1. Ccce AuSn4(010) on Pm-3m BaSnO3(100): r2SCAN+rVV10 with HSE06 band edges (remark: this method failed a lab check: a barrier's change between two metals on one substrate) n-SBH -0.22 eV, p-SBH 2.81 eV
2. C<sub>49</sub>-TiSi<sub>2</sub> contact to aluminum phosphide (001): r2SCAN with HSE06 band edges (remark: this method failed a lab check: a barrier's change between two contacts on one III–V crystal; this method failed a lab check: a barrier's change between two nitrides or other such compounds on Si or Ge) n-SBH 0.96 eV, p-SBH 1.30 eV
3. iron germanide contact to diamond(110): r2SCAN with HSE06 band edges (remark: this method failed its lab check) n-SBH 3.97 eV, p-SBH 1.33 eV
4. monolayer ZrSe3 on Re(10-10): r2SCAN+rVV10 with HSE06 band edges (remark: the sheet didn't stay whole; this method failed a lab check: a barrier's change between two contacts, against spectra) n-SBH 0.085 eV, p-SBH 1.139 eV
5. PtSi(110)/Si<sub>0.5</sub>Ge<sub>0.5</sub>(111) contact: r²SCAN (remark: an idealized interface; this method failed its lab check) Schottky barrier height for electrons 0.67 eV, valence-band Schottky barrier -0.08 eV
6. P-6m2 WC(10-11) on Pnma MgB4(100): r2SCAN+rVV10 with HSE06 band edges (remark: this method failed a lab check: a barrier's change between two metals on one substrate) n-SBH 0.75 eV, p-SBH -0.08 eV
7. tantalum(110) coating on anatase-structured titanium dioxide (101): r2SCAN+rVV10 with HSE06 band edges n-SBH 0.00 eV
8. Rh2P on SiGe(110): r2SCAN with HSE06 band edges (remark: this method failed its lab check) n-SBH 0.78 eV, p-SBH 0.25 eV
9. amorphous Si0.7Ga0.3O1.85 on SiGe: r2SCAN with hybrid band edges (remark: a learned potential made the glass; this method failed its lab check) conduction-band offset ΔE<sub>c</sub> (Si<sub>0.7</sub>Ga<sub>0.3</sub>O<sub>1.85</sub> relative to SiGe) 2.395 eV, valence-band offset ΔE<sub>v</sub> (barrier for holes) 4.782 eV
10. Rh(001) on B2O3(01−11) (trigonal boria structure): r2SCAN+rVV10 with HSE06 band edges n-SBH 3.49 eV
11. Fm-3m TiC(100) on C2/m MnPS3(001): r2SCAN+rVV10 with HSE06 band edges (remark: this method failed a lab check: a barrier's change between two metals on one substrate) n-SBH 0.59 eV, p-SBH 2.40 eV
12. Pd(001) on Ta3N5(110) (pseudobrookite structure): r2SCAN+rVV10 with HSE06 band edges n-SBH 0.80 eV
13. TiCu contact to aluminum phosphide (001): r2SCAN with HSE06 band edges (remark: this method failed its lab check) n-SBH 0.66 eV, p-SBH 1.60 eV
14. Cmce CoGe2(201) on R-3m Cs2O(10-14): r2SCAN+rVV10 with HSE06 band edges (remark: this method failed a lab check: a barrier's change between two metals on one substrate) n-SBH 1.22 eV, p-SBH 1.05 eV
15. amorphous Al<sub>2</sub>Si<sub>2</sub>O<sub>7</sub> on silicon: r2SCAN with hybrid band edges (remark: a learned potential made the glass; this method failed its lab check) conduction-band offset ΔE<sub>c</sub> (Al<sub>2</sub>Si<sub>2</sub>O<sub>7</sub> relative to Si) 2.239 eV, valence-band offset ΔE<sub>v</sub> (barrier for holes) 5.199 eV
16. Fddd titanium disilicide (010) contact on F-43m aluminum antimonide (110): r2SCAN+rVV10 with HSE06 band edges (remark: this method failed a lab check: a barrier's change between two metals on one substrate) n-SBH 0.96 eV, p-SBH 0.60 eV